DFT results

When the etch step (*Ge)2(*GeH)GeF + HF(g) + HF(g) → (*Ge)2GeF2 + *GeH2 + HF(g) (HF breaking the Ge-Ge dimer bond, with a second HF as the proton's relay) on dimerized Ge(100)-(2×1) with one terminal Ge-H bond per dimer atom (periodic slab with a lateral area of 1.28 nm²) is calculated with RPBE//r2SCAN+rVV10 (remark: r2SCAN+rVV10 missed its lab check on barriers; a higher saddle may lie on the way), the activation barrier (from the adsorbed state) is 1.65 eV, the transition-state energy (relative to the separated reactants) is 1.24 eV and the reverse barrier (from the adsorbed products) is 1.55 eV.
When a Si dangling bond (backed by two C and one N) near the interface of nitrided SiO2 on 4H-SiC(11-20) (0.6 Å into the 4H-SiC from interface 1, total charge 0, reaction: Si-H → H in one of that atom's back bonds) is calculated with RPBE + transition-state theory with a kT/h prefactor (remark: one path at one site in one model; the bonds that change differ from those named; the same calculation in HSE06 missed its lab check), the log10 of the zero-point-corrected forward rate per second (at 125 °C) is -24.9, the log10 of the zero-point-corrected forward rate per second (at 400 °C) is -9.2, the log10 of the zero-point-corrected reverse rate per second (at 125 °C) is 7.6 and the log10 of the zero-point-corrected reverse rate per second (at 400 °C) is 10.0.
When the reaction CH3O3S* + H2O → MeSO3H + OH* at a full inhibitor layer of methanesulfonic acid (bound by MeSO3H → CH3SO3* + ½ H2; 5.4 per nm²) on clean copper (111) surface (lateral cell area: 1.48 nm²) is calculated with RPBE//r2SCAN+rVV10 (remark: r2SCAN+rVV10 missed its lab check on layers' densities and losses; includes a rearrangement of the surface; other bonds change too), the activation barrier (from the adsorbed state) is -0.09 eV.
When an N atom (bonded to 3 Si at 1.68 to 1.75 Å; 3.9 Å into the amorphous Si3N4 from the interface) in a stack of a-Al2O3-coated a-Si3N4 is calculated with HSE06 ΔSCF (remark: atoms' shifts narrowly missed their lab check; one small model of the interface), the core-level N 1s binding-energy shift (relative to the mean line inside the amorphous Si3N4) is 0.13 eV.
When a surface Hf atom (bonded to 3 O and 4 F; 2.2 Å below the surface's top heavy atom; one of 3 alike) of monoclinic HfO2(-111) fluorinated to 18.3 F atoms/nm² is calculated with PBEsol ΔSCF on r2SCAN+rVV10 geometries (remark: its lab check passed, but had no case like this; the surface is metastable, as it has a lower form; its calibration, in a metal, may not carry over; less sure for a transition metal in a compound), the core-level Hf 4f7/2 binding energy (from the vacuum level, calibrated to one measured line) is 24.19 eV.
We ran DFT (LDA) on Hf0.5Zr0.5O2 in the polar orthorhombic Pca2_1 structure with Al replacing 6.25% and Sc replacing 6.25% of the cations, charge-balanced by vacancies on 3.12% of the O sites (fully relaxed Hf14Zr14Al2Sc2O62 supercell, one special quasi-random structure) (remark: a more distorted form of the stress-free polar phase is lower) and found that its mean static permittivity (at fixed strain) is 25.2, its static permittivity along the long axis a (at fixed strain) is 20.4, its static permittivity along b (at fixed strain) is 25.5 and its static permittivity along the polar axis c (at fixed strain) is 29.6.
When diffusion of the Pt_Al-V_Al complex in alpha-Al (path: the lowest for long-range travel) is calculated with DFT-PBEsol, the migration barrier is 1.04 eV.
When the gas-phase reaction CuCp2 → CuCp + Cp is calculated with a collision-limit estimate on ωB97M(2)//PBE0-D3(BJ) (remark: not checked against measurements), the log10 of an upper bound on the high-pressure rate constant in s⁻¹ (200 °C) is -4.8, the log10 of an upper bound on the high-pressure rate constant in s⁻¹ (300 °C) is -0.7 and the log10 of an upper bound on the high-pressure rate constant in s⁻¹ (400 °C) is 2.1.
We ran transition-state theory on ωB97M-V//r2SCAN+rVV10 on (tert-butylimido)tris(dimethylamido)tantalum adsorbed on amorphous SiO2 with 4.1 OH per 100 Å² of surface (lateral cell area: 1.45 nm²) (remark: not checked against measurements; one patch of a glass that a learned potential made; the slab has a lower form) and found that its Arrhenius activation energy of molecular desorption (250 °C) is 1.30 eV, its log10 of the rate constant of molecular desorption in s⁻¹ (150 °C) is 4.6, its log10 of the rate constant of molecular desorption in s⁻¹ (250 °C) is 7.6, its log10 of the rate constant of molecular desorption in s⁻¹ (350 °C) is 9.6 and its log10 of the rate constant of molecular desorption in s⁻¹ (450 °C) is 11.0.
We ran ωB97M-V//r2SCAN+rVV10 on SiH4 adsorbed on hydroxylated hexagonal La2O3(0001) with 10.0 OH per nm² (molecular adsorption, coverage 0.83 nm⁻²) (remark: not checked against measurements; one of several forms of this termination; the surface is metastable, as it has a lower form) and found that its adsorption energy (negative if bound) is -0.38 eV.
When the reaction Mo((CH3)3CN)2Cl2(g) + 1/3 O3(g) → Mo(s) + 2 CH3C(CH3)NH(g) + 1/2 C2H4(g) + CO(g) + 2 HCl(g) is calculated with ωB97M(2) with measured sublimation enthalpies (remark: the same calculation in ωB97M-V missed its lab check), the reaction enthalpy at 298 K is 0.62 eV.
When the reaction O-H* + RuO4 → O-RuO3(OH)* on amorphous Al2O3 with 7.2 OH per 100 Å² of surface (lateral cell area: 1.11 nm²) is calculated with rev-vdW-DF2//r2SCAN+rVV10 (remark: r2SCAN+rVV10 missed its lab check on barriers; one patch of a glass that a learned potential made; other bonds change too; the slab has a lower form), the transition-state energy (relative to the separated reactants) is 0.53 eV.
When the wet-etch step in which HF in water breaks the Si-O bond of the SiO2 cluster model Si(OH)3-OSiH3 (6 additional explicit water molecules, 1 M etchant, associative mechanism) is calculated with r2SCAN-D4/SMD//B3LYP-D4 (remark: this method missed its lab check; the change with temperature is unreliable), the log10 of the Eyring rate per bond in s⁻¹ (80 °C, 1 mol/L of etchant) is 4.0.
We ran optB88-vdW//rev-vdW-DF2 on MoO(HCl)NCl2 adsorbed on Mo/N-terminated β-Mo2N(001) (remark: the same calculation in rev-vdW-DF2 missed its lab check; some starts fell apart, so it may be short-lived) and found that its formation energy (against Mo(s), HCl(g), NH3(g), H2O(g) and H2(g)) is -5.17 eV.
We ran r2SCAN with semicore states on an O atom (bonded to 2 In, 1 Ga and 1 Zn at 1.88 to 2.27 Å) in amorphous mixed oxide of indium, gallium and zinc in the atomic proportions 3:1:2 (undefected host, quenched structure no. 2) (remark: such values missed their lab check; a learned potential made the glass; the sign means little, as η is near 1) and found that its quadrupole coupling C_Q of ¹⁷O is 2.13 MHz.
When the reaction O-H* + MoO2Cl2 → O-MoO2Cl* + HCl at a full inhibitor layer of bis(dimethylamino)dimethylsilane (bound by SiMe2(NMe2)2 + H* → SiC4H12N* + C2H7N; 2.0 per nm²), less one molecule per cell, on beta-Si3N4 (0001) with 6.0 OH and 6.0 NH groups per nm² (surface cell area 1.50 nm², p = 10 Pa) is calculated with transition-state theory on r2SCAN+rVV10 (remark: not checked against measurements; the slab has a lower form; with estimated vibrations), the Arrhenius activation energy of the reaction from the adsorbed state (400 °C) is 1.03 eV, the log10 of the prefactor of the reaction from the adsorbed state in s⁻¹ (400 °C) is 13.2, the log10 of the rate constant of the reaction from the adsorbed state in s⁻¹ (400 °C) is 5.5, the log10 of the reverse rate constant in s⁻¹ (400 °C) is 7.7, the Arrhenius activation energy of desorption of the gaseous product (400 °C) is 0.52 eV and the log10 of the prefactor of desorption of the gaseous product in s⁻¹ (400 °C) is 14.9.
When CH3CHCO* + O* -> CH2CHCO* + OH* on Co (0001) is calculated with r2SCAN+rVV10//rev-vdW-DF2 (remark: the same calculation in rev-vdW-DF2 missed its lab check), the activation barrier from the separately adsorbed reactants is 1.24 eV.
When the reaction SiH3N(C(CH3)(NCH(CH3)2))(CH(CH3)2)* → iPr-amd* + SiH3* on Si-terminated CoSi2(111) (iPr-amd: N,N'-diisopropylacetamidinate) is calculated with RPBE//rev-vdW-DF2, the energy of the transition state relative to the gas-phase reactant is 1.52 eV.
We ran r2SCAN+rVV10//rev-vdW-DF2 on OH* on Al/Co-terminated CoAl(110) (simulation cell of 0.91 nm² in the surface plane) (remark: not checked against measurements; the surface itself rearranges; the energy of spin polarization is rev-vdW-DF2's; the program warned about an electronic state; the slab's lower magnetic state isn't used) and found that its mean formation energy per adsorbate (13.2 per nm², against H2O(g) and H2(g)) is -0.95 eV.
When α-PbO2-type TiO2 with 2 Hf for Ti in 8 formula units (one quasi-random cell, stress-free) is calculated with r2SCAN+rVV10 (remark: this method missed its lab check; these methods wrongly put other TiO2 phases below rutile; the α-PbO2-type cell's phonons weren't tested), the energy relative to the rutile phase is -53.3 meV per formula unit.
We ran RPBE-D3//r2SCAN+rVV10 on AlEt3 adsorbed on Si(110), with one H on each top Si atom (molecular adsorption, coverage 0.80 nm⁻²) (remark: not checked against measurements; counts from the monomer, though the vapour can be largely dimers) and found that its adsorption energy (negative if bound) is -0.57 eV.
When gaseous SiN (name: silicon mononitride) is calculated with PBE0-D3(BJ)//ωB97X-D3(BJ) (remark: this method's mean absolute error is over its lab check's limit), the adiabatic electron affinity is 2.76 eV.
We ran DFT-r2SCAN on an O atom (bonded to 2 Ga and 1 Zn; 2.80 Å from the defect) at an O vacancy holding one H (charge -1; as H on metal; the missing O was bonded to 3 In and 1 Ga; nearest metals Ga at 2.0 Å, In at 2.2 Å, In at 2.3 Å, In at 2.7 Å and In at 3.0 Å) in a-InGaZnO4 at a low density of 5.53 g/cm³ (remark: such values missed their lab check; a learned potential made the glass; metals trap two of the electrons, and in HSE06 such forms are almost never as stable as charge +1) and found that its quadrupole coupling C_Q of ¹⁷O is 4.91 MHz and its field-gradient asymmetry η is 0.62.
When a C atom (in C9H15Pt; bonded to H, 2 C and Pt, and to Ru of the surface; C-C 1.46 to 1.48 Å, C-Pt 2.42 Å, C-surface Ru 2.24 Å; one of 2 alike) of the adsorbed product of the step Pt(MeCp)Me3 → C9H15Pt* + H* (Pt(MeCp)Me3 dissociates at a C-H bond of the ring's methyl) on adsorbate-free Ru(0001) (adsorbed at a surface density of 0.99 × 10¹⁴ per cm²) is calculated with RPBE ΔSCF on r2SCAN+rVV10 geometries (remark: its lab check passed, but had no case like this; the product may have lower forms), the core-level C 1s binding energy (from the Fermi level, calibrated to one measured line) is 284.67 eV.
We ran r2SCAN-D4//ωB97X-D3(BJ) on the gas-phase dissociative ionization e⁻ + Ru(PhEt) → Ru⁺ + PhEt + 2 e⁻ (PhEt: ethylbenzene) (remark: not checked against measurements; an atom's spin-orbit lowering may be too small) and found that its thermochemical threshold energy at 0 K is 9.44 eV.
We ran transition-state theory with Eckart tunneling on ωB97M-V//ωB97X-D3(BJ) on the reaction of Co(CH2CHCH2)(CO)3 with CH3OH to form Co(CH3O)(CO)3 and CH3CHCH2 in the gas phase (remark: this method missed its lab check on rates; needs a change of spin, so may be far slower) and found that its log10 of the rate constant in cm³ molecule⁻¹ s⁻¹ (100 °C, triplet path, high-pressure limit) is -26.0, its log10 of the rate constant in cm³ molecule⁻¹ s⁻¹ (200 °C, triplet path, high-pressure limit) is -23.1, its log10 of the rate constant in cm³ molecule⁻¹ s⁻¹ (300 °C, triplet path, high-pressure limit) is -21.2 and its log10 of the rate constant in cm³ molecule⁻¹ s⁻¹ (400 °C, triplet path, high-pressure limit) is -19.8.
We ran DFT-HSE06 on an Y atom occupying a C lattice site in 4H-SiC (site 2a, first coordination shell 4 × Si, average site–Si distance 1.89 Å) (remark: the host's gap may be too narrow; not checked against measurements) and found that its transition level above valence band (+4/+3) is 0.50 eV, its transition level below conduction band (+4/+3) is 2.64 eV, its transition level above valence band (+3/+2) is 1.22 eV, its transition level below conduction band (+3/+2) is 1.92 eV, its transition level above valence band (+2/+1) is 1.96 eV and its transition level below conduction band (+2/+1) is 1.18 eV.
When the aqueous cleavage of the Y-O bond of Y(OH)2(H2O)-OY(OH)2(H2O) (a cluster model of Y2O3) by HF2⁻ (3 further explicit waters, etchant at 1 mol/L, a path on which the metal first binds the new group) is calculated with LC-ωPBE-D3(BJ)/SMD//B3LYP-D4 (remark: this method missed its lab check; the change with temperature is unreliable; the metal has fewer neighbors than in many solids, so may react far more easily than its film; the metal may hold too few waters; ωB97M-V's barriers on metals are below measured ones; forms with a further bridge, which can be much lower, were left out), the log10 of the Eyring rate per bond in s⁻¹ (80 °C, 1 mol/L of etchant) is 6.7.
We ran DFT-r2SCAN on a Ga dangling bond (backed by three N) with added H near the interface of Al2O3 on Al0.25Ga0.75N(0001) (0.8 Å into the Al0.25Ga0.75N from interface 1, the Ga face, (0001), of Al0.25Ga0.75N against Al2O3) (remark: one site in one model; a lower structure may be missing; the passivant doesn't stay bonded at the defect; the defect moves or rebonds away from this site; not checked against measurements) and found that its binding energy (positive if bound) relative to a free H atom (charge +1 before and after) is 1.10 eV and its binding energy (positive if bound) relative to a free H atom (Fermi level at the VBM of Al0.25Ga0.75N) is 2.69 eV.
We ran r2SCAN+rVV10 on polar orthorhombic (Pca21) ZrO2 ((001) film at -1% biaxial strain, uniform polarization reversal through the tetragonal structure) and found that its volume per cation site (at the transition state) is 33.51 Å³ and its theoretical band gap (at the transition state) is 4.7 eV.
We ran r2SCAN+rVV10 on Cl atom adsorbed on the amorphous Ta2O5 surface at 4.7 OH/nm² (adsorbate surface density 0.79 × 10¹⁸ m⁻²) (remark: one small patch, and a learned potential made the glass; the surface is metastable, as it has a lower form) and found that its shortest bond from adsorbate Cl to surface Ta is 2.46 Å.
When CH3NH2* → CH3NH* + H* on the N-terminated ε-TaN(10-11) surface is calculated with r2SCAN+rVV10//rev-vdW-DF2 (remark: the same calculation in rev-vdW-DF2 missed its lab check), the activation barrier from the adsorbed reactant is 0.87 eV and the energy of the transition state relative to the gas-phase reactant is -1.17 eV.